Simulation summary

C26H18Se2 in #2, at 0.5 GPa; r²SCAN (remark: doubtful); hole mass (harmonic mean over directions): 3.288 m_e
CsBrCl2 in P63/mmc, +2% biaxial strain in the (0001) plane; r²SCAN (remark: doubtful); hole mass (harmonic mean over directions): 2.265 m_e
Cs3VO4 in #44, on the lattice of Cs3TaO4; PBEsol (remark: doubtful); hole mass (harmonic mean over directions): 4.090 m_e
ordered TlAlSe0.5S1.5 in #12; r²SCAN; hole mass (harmonic mean over directions): 1.130 m_e
C10H4Br4N2 in #9, at 2 GPa; rVV10; hole mass (harmonic mean over directions): 6.909 m_e
ordered Mg0.25Cd0.5Hg0.25S in #156; TM; hole mass (harmonic mean over directions): 0.382 m_e
Ge2H6O2Te in #63; rVV10; hole mass (harmonic mean over directions): 2.703 m_e
C6H6BIO2 in P-1; r²SCAN+D3(BJ); hole mass (harmonic mean over directions): 3.595 m_e
Gd2CN2O2 in #164, +1.5% biaxial strain in the (0001) plane, other dimensions held; HSE06; hole mass (harmonic mean over directions): 2.904 m_e; largest spin moment on one atom: 6.933 μB
C6Br4O6Ru2 in #12, +2.4% shear strain between [100] and [010]; GAM (remark: doubtful); hole mass (harmonic mean over directions): 5.831 m_e
C6H6BFO2 in #14, +2% biaxial strain in the (010) plane, other dimensions held; rVV10 (remark: doubtful); hole mass (harmonic mean over directions): 3.994 m_e
CuCdAlS3 in Cm; PBEsol (remark: doubtful); hole mass (harmonic mean over directions): 0.450 m_e
ScAg3As2O8 in #12, +2.4% biaxial strain in the (100) plane, other dimensions held; r²SCAN (remark: doubtful); hole mass (harmonic mean over directions): 3.863 m_e
PNO2F6 in #12; HSE12 (remark: doubtful); hole mass (harmonic mean over directions): 9.149 m_e
chalcopyrite CuGaS2 in I-42d, -2% uniaxial strain along [110]; PBEsol; hole mass (harmonic mean over directions): 0.360 m_e; energy relative to the unstrained cell: 2.451 meV/atom; uniaxial stress, positive in tension: -2.046 GPa; vs expt.: unstrained CuGaS2 (chalcopyrite, I-42d): hole mass = 0.69 m_e
K2CaBr4 in #139, on the lattice of Rb2CaBr4; rMS-RPBEl; hole mass (harmonic mean over directions): 2.697 m_e
Cs2HAuBr6 in #139; HSE06 (remark: doubtful); hole mass (harmonic mean over directions): 1.900 m_e
Sr2PbS3 in #71; HSE06; hole mass (harmonic mean over directions): 0.438 m_e
Sc3GaAl2N6 in #8, -0.8% uniaxial strain along [001]; PBEsol; hole mass (harmonic mean over directions): 0.564 m_e; energy relative to the unstrained cell: 0.638 meV/atom; uniaxial stress, positive in tension: -1.974 GPa
NaLi2Rh3S6 in #148, +0.8% uniaxial strain along [0001]; vdW-DF-cx; hole mass (harmonic mean over directions): 1.324 m_e
C4H9NO4Se in #7, at 3 GPa; r²SCAN+D3(BJ); hole mass (harmonic mean over directions): 1.514 m_e
Se2S in #1, -3.6% biaxial strain in the (001) plane, other dimensions held; LDA; hole mass (harmonic mean over directions): 0.956 m_e
Hf2TiSiO8 in #10; MS-B86bl; hole mass (harmonic mean over directions): 1.923 m_e
AgAlTe2 in #122, +3% biaxial strain in the (100) plane, other dimensions held; r²SCAN; hole mass (harmonic mean over directions): 0.325 m_e; energy relative to the unstrained cell: 16.37 meV/atom; mean in-plane stress, positive in tension: 2.670 GPa
β-CuCNS in R3m, +1.6% uniaxial strain along [11-20]; PBEsol; hole mass (harmonic mean over directions): 0.703 m_e; energy relative to the unstrained cell: 0.445 meV/atom; uniaxial stress, positive in tension: 0.611 GPa
C12H8AgN5O3 in #5, at 1 GPa; LDA; hole mass (harmonic mean over directions): 3.334 m_e
SrSbS4 in #2; r²SCAN; hole mass (harmonic mean over directions): 0.998 m_e
LiH3NBr in #4; PBEsol; hole mass (harmonic mean over directions): 1.393 m_e
Kr in #194; optB86b-vdW (remark: doubtful); hole mass (harmonic mean over directions): 3.117 m_e
HgBr2 in #36; rev-vdW-DF2 (remark: doubtful); hole mass (harmonic mean over directions): 1.249 m_e
C7H3ClN2O2 in P-1, +1.5% biaxial strain in the (001) plane; r²SCAN+D3(BJ); hole mass (harmonic mean over directions): 3.615 m_e; energy relative to the unstrained cell: 0.287 meV/atom; mean in-plane stress, positive in tension: 0.234 GPa
YAuSnS3 in Cmcm, +0.75% biaxial strain in the (001) plane; PBEsol; hole mass (harmonic mean over directions): 0.340 m_e; energy relative to the unstrained cell: 0.591 meV/atom; mean in-plane stress, positive in tension: 0.600 GPa